Computed values

SiGe (P-6m2), +1% biaxial strain in the (0001) plane, other dimensions held / LDA (VWN) / theoretical energy gap 0.26 eV [measured: Si0.5Ge0.5 (alloy, amorphous): optical gap 1.45 eV (film, hydrogenated a-Si,Ge:H, about 50 at.% Ge, glow discharge, Tauc plot)]
Al4Se4BrClI2 (P1, triclinic), lattice parameters set to Al4Te4BrClI2 values / r2SCAN+D3(BJ) / theoretical energy gap 2.24 eV
NBrCl (P-1, triclinic) / GLLB-SC / theoretical energy gap 3.53 eV
ordered Cd0.2Zn0.8O (R3m, rhombohedral) / TPSSh / theoretical energy gap 1.03 eV